Computed values

r2SCAN+D3(BJ) predicts that Mg₂Pt₃Ga₂ in R3̄m, rhombohedral has a density of states within about 0.4 eV of the Fermi energy of 0.221 states/eV per atom.